Computed values

Task: estimate the optB88-vdW//r2SCAN+rVV10 result for the reaction O-[C5H13O2Si]* + Hf(NMe2)4 → O-Hf(NMe2)3* + [C5H13O2Si]NMe2 (Hf(NMe2)4 = tetrakis(dimethylamido)hafnium) at a full inhibitor layer of trimethoxy(propyl)silane (bound by Si(nPr)(OMe)3 + H* → SiC5H13O2* + CH4O; 2.8 per nm²) on a-SiO2 slab with 4.1 surface OH per nm² (A = 1.45 nm² per cell) (remark: not checked against measurements; one patch of a glass that a learned potential made; the slab has a lower form).
Answer: TS energy relative to separated reactants 1.94 eV, surface reaction barrier starting from the adsorbed state 2.88 eV, reaction energy from the separated reactants to the adsorbed products 0.82 eV and reaction energy between isolated reactants and isolated products 0.26 eV